First-principles data

## bare monoclinic ZrO2(-111), F atom (bonded to 3 Zr of the surface) of reacted F2 (split into 2 × F (on Zr)), coverage 0.75 per nm²
r²SCAN+rVV10 results
remark: other products may be lower
shortest F–Zr bond length to the surface: 2.15 angstrom
longest F–Zr bond length to the surface: 2.45 angstrom
perpendicular height above the outermost heavy atom of the adsorbate-free substrate: -0.4 angstrom